Computed values

* GdSnI8O23Cl (space group P1): HSE06 hybrid DFT calculated energy band gap 3.82 eV
* orthorhombic LaIrO$_3$ (space group No. 62): HSE06 hybrid DFT calculated energy band gap 2.32 eV
* orthorhombic AgAsSe (space group No. 62): HSE06 hybrid DFT calculated energy band gap 0.05 eV
* triclinic PbAcBi$_{11}$Sc$_{10}$TiO$_{36}$ (space group No. 1): r2SCAN meta-GGA calculated energy band gap 2.84 eV
* cubic Mg$_{27}$PtSe$_{26}$ (space group No. 216): HSEsol calculated energy band gap 3.62 eV
* NaGe2N3 (space group Cmc21): HSE06 hybrid DFT calculated energy band gap 3.95 eV
* Ca4SnAs4 (space group P-421c): HSE06 hybrid DFT calculated energy band gap 1.34 eV
* monoclinic LiCu$_4$Cd$_6$Ga$_5$S$_{16}$ (space group No. 3): HSE06 hybrid DFT calculated energy band gap 1.33 eV
* Li2Cd13Sn2Te16 (space group P-42m): r2SCAN+rVV10 calculated energy band gap 0.46 eV
* monoclinic Y$_2$MgZrO$_6$ (space group No. 14): r2SCANh calculated energy band gap 5.96 eV
* hexagonal La$_4$CuGaP$_2$F$_2$ (space group No. 194): r2SCAN meta-GGA calculated energy band gap 0.00 eV
* rhombohedral BiIrMo$_3$O$_{12}$ (space group No. 148): HSE06 hybrid DFT calculated energy band gap 3.06 eV
* monoclinic K$_2$Mg$_5$B$_4$N$_8$ (space group No. 15): HSE06 hybrid DFT calculated energy band gap 3.59 eV
* rhombohedral Ba$_7$Hf$_6$Nb$_2$O$_{24}$ (space group No. 166): HSE06 hybrid DFT calculated energy band gap 4.43 eV
* hexagonal CaMn$_2$O$_4$ (space group No. 174): r2SCAN+U calculated energy band gap 1.54 eV
* monoclinic Ca$_2$W$_3$O$_8$ (space group No. 8): r2SCAN+U calculated energy band gap 1.77 eV
* monoclinic Zn$_{24}$Se$_6$S$_{17}$ (space group No. 6): r2SCANh calculated energy band gap 2.77 eV
* monoclinic La$_{18}$OTe$_{35}$ (space group No. 6): r2SCAN meta-GGA calculated energy band gap 0.00 eV
* orthorhombic ZnBe$_2$O$_3$ (space group No. 36): HSE06 hybrid DFT calculated energy band gap 5.75 eV
* cubic MoSi$_{63}$ (space group No. 215): HSE06 hybrid DFT calculated energy band gap 1.19 eV
* Li3NbS4 (space group I41/amd): HSE06 hybrid DFT calculated energy band gap 2.00 eV
* rhombohedral Bi$_2$O$_3$ (space group No. 146): r2SCAN meta-GGA calculated energy band gap 2.59 eV [experiment: Bi2O3 (phase not stated): band gap = 2.8 eV (n-type)]
* triclinic CaCeY$_7$Mn$_7$O$_{24}$ (space group No. 1): r2SCANh calculated energy band gap 0.30 eV
* tetragonal AgIn$_3$Sb$_2$Te$_2$ (space group No. 115): HSE06+D3 calculated energy band gap 0.61 eV
* Ca3GaN3 (space group P63/m): HSE06 hybrid DFT calculated energy band gap 1.86 eV
* trigonal Li$_7$Zr$_4$N$_7$ (space group No. 156): r2SCAN meta-GGA calculated energy band gap 0.82 eV
* monoclinic Ca$_2$WTeO$_8$ (space group No. 13): DD-RSH-CAM with spin-orbit coupling calculated energy band gap 6.15 eV
* orthorhombic PtSn$_{12}$Ge$_{11}$O$_{48}$ (space group No. 65): B3LYP calculated energy band gap 2.77 eV
* In2BiP (space group I-42d): HSE06 with spin-orbit coupling calculated energy band gap 0.06 eV
* rhombohedral CdAlSbSe (space group No. 160): DD-r2SCANH with spin-orbit coupling calculated energy band gap 1.26 eV
* tetragonal Hg$_2$Cd$_2$TeSe$_3$ (space group No. 115): HSE06 hybrid DFT calculated energy band gap 0.58 eV
* trigonal Y$_2$Hf$_2$Pb$_2$C$_3$ (space group No. 164), no spin: r2SCAN meta-GGA calculated energy band gap 0.00 eV